We ran r²SCAN+rVV10 on LaVGe3 [P63/mmc] and found that its transmittance of daylight through a film 10 nm thick is 14 %, its plasmonic quality −ε1/ε2 at 633 nm is 0.00, its reflectance at 633 nm is 56 %, its contrast of the reflectance between polarisations at 633 nm is 2 points, its mean ε2 of the transitions between bands from 800 to 2500 nm is 18.7 and its mean absorption of a small sphere in water from 700 to 1350 nm is 2.37 μm² per μm³.